Crystal  System  Method  Total aluminum spin population [electrons]  Total nitrogen spin population [electrons]  Total platinum spin population [electrons]
aluminium nitride  Pt at the Al position, charge -1, spin 1, about Cs symmetry  DD-PBE0 on HSE06 geometries  0.10  0.75  1.15